Calculated properties

PdHg<sub>2</sub>Rb<sub>2</sub>Cl<sub>8</sub> (space group C2/m, No. 12) by r2SCAN+rVV10 => electrons per atom (filled shells, Rb 4p) 6.0, band centre from the valence band top (filled shells, Rb 4p) -9.29 eV, electrons per atom (filled shells, Hg 5d) 9.9, band centre from the valence band top (filled shells, Hg 5d) -6.22 eV, electrons per atom (filled shells, Pd 4d) 8.8, band centre from the valence band top (filled shells, Pd 4d) -1.42 eV
Y<sub>3</sub>GeTe<sub>2</sub> (space group Immm, No. 71) by r2SCAN+rVV10 => electrons per atom (filled shells, Y 4d) 2.1, electrons per atom (filled shells, Ge 4s) 1.4, band centre from the Fermi level (filled shells, Ge 4s) -8.47 eV, electrons per atom (filled shells, Ge 4p) 3.3, band centre from the Fermi level (filled shells, Ge 4p) -2.01 eV, electrons per atom (filled shells, Te 5s) 1.6